| formula | space group | functional | remark | energy of mixing from Pt and Cu in the Fm-3m structure [meV/atom] |
|---|---|---|---|---|
| tetragonal PtCu | P4/mmm | SCAN | doubtful: the cell and its end members may not have kept one structure | -177.3 |